Computed values

formula & space group & functional & magnetic moment per atom [μB/atom] \\
\hline
triclinic WSb$_2$O$_6$ & P1 & r²SCANh & 0.0 \\
orthorhombic GeWO$_4$ & Cmmm & r²SCAN+U & 0.0 \\